Simulation summary

Q: What does r2SCAN meta-GGA give for Ta substituting for Bi in Bi2O2Te (I4/mmm) (1 in 10)?
A: The substitution energy E_sub is -1.1 eV.

Task: estimate the r2SCAN meta-GGA result for CoPd3Se6 (R-3).
Answer: ΔEf -0.3 eV per atom

Task: estimate the rVV10 result for a two-dimensional (2D) nanosheet of HfVS2Se2 (Pm) (1-layer-thick film) (remark: doubtful).
Answer: work function φ 5.8 eV

Task: estimate the HSE06 hybrid DFT result for Al at the In position (Al_In) (12-fold site) in Ca3In4Ge2 (P31m) (substitution level 1/12).
Answer: density of states N(E) averaged over approximately EF ± 0.4 eV 0.311 states/eV per atom

Q: What does HSE06 hybrid DFT give for Fe3RuZn12 (Amm2) (remark: not the ground state)?
A: The density of states N(E) averaged over approximately EF ± 0.4 eV is 0.238 states/eV per atom, the degree of spin polarisation around EF is 1.58 % and the maximum spin magnetic moment on a single atom is 2.811 μ_B.

Q: What does GAM give for CoPdSi4 (R-3m) (remark: doubtful: it includes the strain energy of another functional's geometry)?
A: The ΔEf is -0.4 eV per atom.

Q: What does GGA-PBEsol give for CaIrSn3 (I4mm)?
A: The lowest optical phonon frequency at Γ (imaginary shown as negative) is 46.96 cm^-1.

Q: What does r2SCAN meta-GGA give for Ba2Ir4CuSb3 (P-4m2)?
A: The cell volume per atom is 22 Å^3/atom.

Q: What does HSE06 hybrid DFT give for Al at the Zn position (Al_Zn) in Au2ZnAt4 (P-42m) (substitution level 1/4) (remark: doubtful: the k-mesh, or the interpolation on it, may be too coarse)?
A: The calculated largest Eg near the Fermi energy is 1.022 eV.

Task: estimate the PET-OMat-S (machine-learned potential) result for La3As2S (Immm) (remark: without LO-TO splitting).
Answer: highest Γ-point phonon frequency 209 cm^-1

Task: estimate the SevenNet-l3i5 (machine-learned potential) result for Mg2AuAg (Fm-3m).
Answer: cell volume per atom 18 Å^3/atom

Q: What does optB88-vdW give for Pb at the In position (Pb_In) in ordered In0.25Al0.75P (P-4m2) (substitution level 1/4) (remark: doubtful: it includes the strain energy of another functional's geometry)?
A: The substitution energy E_sub is 1.6 eV.

Q: What does HSEsol give for a (11-20)-oriented Mn2IrN surface (P-6m2) (4.0-Å-thick slab) (remark: doubtful: this k-mesh is coarse for a metal)?
A: The work function φ is 4.1 eV.

Task: estimate the HSE06+D3(BJ) result for S at the Se position (S_Se) (site 2 of 4) in ordered In0.5Ga0.5Se (P-6m2) (substitution level 1/24).
Answer: substitution energy E_sub -0.2 eV

Q: What does GGA-PBEsol give for a neutral O-site vacancy (V_O) (next to 2 Ru and 1 W) in RuWO5 (Amm2) (cell size N_atoms = 28)?
A: The density of states N(E) averaged over approximately EF ± 0.4 eV is 0.280 states/eV per atom.

Task: estimate the r2SCAN meta-GGA result for a (110)-oriented VCrIrSi surface (F-43m) (4.1-Å-thick slab) (remark: doubtful).
Answer: work function φ 4.6 eV

Task: estimate the r2SCAN meta-GGA result for Ni substituting for In in CuInTe2 (I-42d) (1 in 8) (remark: doubtful: the moment doesn't fit the electron count, so bands are partly filled on this k-mesh).
Answer: net spin magnetisation per cell 1.289 μ_B and maximum spin magnetic moment on a single atom 0.874 μ_B

Q: What does r²SCAN+rVV10 give for I substituting for S in GaS (R-3m) (1 in 14)?
A: The cell length a is 3.610 Å, the lattice constant c is 23.67 Å, the average bond length at the dopant site (3 nearest neighbors) is 2.760 Å and the volumetric strain based on volume per atom is 3.041 %.

Task: estimate the r2SCAN meta-GGA result for a neutral Hf-site vacancy (V_Hf) (site 1 of 2) in Hf3NbC4 (Cmmm) (32-atom supercell, referenced to the pure elements) (remark: doubtful: the cell's symmetry or starting geometry may have kept it from a lower structure).
Answer: defect formation enthalpy ΔHf 7.7 eV

Task: estimate the DFT-LDA result for N at the P position (N_P) in chalcopyrite cadmium germanium phosphide (I-42d) (substitution level 1/16) (remark: doubtful: it includes the strain energy of another functional's geometry).
Answer: substitution energy E_sub 0.4 eV

Task: estimate the HSEsol result for a sheet of Zr2S3Se (Pmn21) (2 layers).
Answer: calculated smallest direct gap 1.533 eV

Task: estimate the HISS result for a (11-20)-oriented ordered AlP0.25As0.75 surface (P3m1) (6.0-Å-thick slab).
Answer: E_vac − E_VBM 6.3 eV

Q: What does r2SCAN meta-GGA give for GaAl3PSb3 (R3m)?
A: The calculated electronic band gap is 0.0 eV.

Task: estimate the TM result for CsLiSeO4 (F-43m).
Answer: calculated electronic band gap 4.4 eV

Task: estimate the r2SCAN meta-GGA result for a neutral I vacancy (next to 3 Ge) in a sheet of SrGe2I6 (27-atom cell).
Answer: net spin magnetisation per cell 1 μ_B and maximum spin magnetic moment on a single atom 0.134 μ_B

Q: What does DFT-LDA give for a neutral At interstitial in La2Cl5At (Pm) (32-atom cell) (remark: doubtful)?
A: The calculated largest Eg near the Fermi energy is 0.970 eV.

Q: What does HSE06 hybrid DFT give for a neutral In-on-Pt antisite defect (In_Pt) (site 3 of 3) in Pt8In2P (P4/mmm) (33-atom supercell, referenced to the pure elements) (remark: doubtful: it includes the strain energy of another functional's geometry)?
A: The defect formation enthalpy ΔHf is 0.5 eV.

Task: estimate the HSE06 hybrid DFT result for W at the Rh position (W_Rh) (12-fold site) in Rh2Al5 (P63/mmc) (substitution level 1/8) (remark: doubtful: it includes the strain energy of another functional's geometry).
Answer: substitution energy E_sub 3.8 eV

Q: What does r²SCAN+D4 give for a (001)-oriented surface of LiCdBO3 (lithium cadmium borate) (P-1) (16.5-Å-thick slab)?
A: The calculated smallest direct gap is 3.364 eV.

Task: estimate the PBEsol+DMFT result for Ni at the S position (Ni_S) (site 2 of 3) in V5S8 (pentavanadium octasulfide) (C2/m) (substitution level 1/16).
Answer: highest long-lived on-site d-electron moment in the paramagnetic (PM) phase 2.152 μ_B and largest instantaneous d-electron local moment 2.528 μ_B

Task: estimate the GGA-PBEsol result for Sc6Zr2O (C2/m).
Answer: lowest optical phonon frequency at Γ (imaginary shown as negative) 63.04 cm^-1

Task: estimate the SCAN+rVV10 result for Fe at the Al position (Fe_Al) in A15 V3Al (substitution level 1/8).
Answer: density of states N(E) averaged over approximately EF ± 0.4 eV 1.115 states/eV per atom, degree of spin polarisation around EF -11.95 %, net spin magnetisation per cell 10.77 μ_B and maximum spin magnetic moment on a single atom 1.872 μ_B